DFT results

[HSE06] trigonal MnCr₂O₈ in #147, 2D slab, 2 layers: electron affinity = 6.93 eV
[rev-vdW-DF2] rhombohedral ScGeBiTe₄ in #160, 2D slab, 1 layer (remark: doubtful): electron affinity = 4.99 eV
[MS-PBEl] GaAl3As3Sb in P3m1, (11-20) surface, 6.1 Å film: electron affinity = 4.38 eV
[WC] orthorhombic HgZnSSe in #17, (110) face, 4.1 Å film: electron affinity = 3.93 eV